Simulation summary

Within PBEsol on HSE06 geometries, V(Si)–O(i) in Si (charge -1, spin 1/2, about C2v symmetry, nucleus: Si with 4 Si at 2.36 to 2.38 Å, 2.38 Å from the atom with the most spin, mean of 2 alike) (remark: rough, as it's sensitive to the k-mesh; the isotropic part lacks core polarization) is found to have an isotropic hyperfine constant a(²⁹Si) of -16.0 MHz and a silicon-29 dipolar hyperfine coupling constant (A∥ − A_iso)/2 of -4.04 MHz. B(C)–F(i) in 4H-SiC (4H polytype, charge +1, spin 1/2, on the quasi-cubic site of C, about Cs symmetry, nucleus: Si with 3 C at 1.84 to 1.87 Å and 1 B at 2.08 Å, 2.08 Å from the atom with the most spin) was studied in DFT-HSE06 (remark: the isotropic part lacks core polarization), where its isotropic hyperfine constant a(²⁹Si) equals -32.2 MHz and its silicon-29 dipolar hyperfine coupling constant (A∥ − A_iso)/2 equals -29.9 MHz. Au on Si's site in β-Si3N4 in P63/m (charge +1, spin 1, about C1 symmetry, nucleus: Si with 4 N at 1.70 to 1.77 Å, 1.77 Å from the atom with the most spin) was studied in DD-PBE0 on HSE06 geometries (remark: the isotropic part lacks core polarization), where its isotropic hyperfine constant a(²⁹Si) equals 9.02 MHz and its silicon-29 dipolar hyperfine coupling constant (A∥ − A_iso)/2 equals -0.28 MHz. Within r2SCAN on HSE06 geometries, C(O)–Cu(i) in low quartz (SiO2) (charge +1, spin 1, about C1 symmetry, nucleus: Si with 3 O at 1.60 to 1.68 Å and 1 C at 1.79 Å, 1.79 Å from the atom with the most spin) (remark: the ground state is unsure; the isotropic part lacks core polarization) is found to have an isotropic hyperfine constant a(²⁹Si) of 25.7 MHz and a silicon-29 dipolar hyperfine coupling constant (A∥ − A_iso)/2 of -1.07 MHz. Ti(Si) in sinoite (Si2N2O) (charge -2, spin 1, about C1 symmetry, nucleus: Si with 3 N at 1.64 to 1.75 Å and 1 O at 1.65 Å, 3.13 Å from the atom with the most spin) was studied in PBEsol on HSE06 geometries (remark: this charge is never the stable one; the ground state is unsure; the isotropic part lacks core polarization), where its isotropic hyperfine constant a(²⁹Si) equals -21.5 MHz and its silicon-29 dipolar hyperfine coupling constant (A∥ − A_iso)/2 equals 0.61 MHz.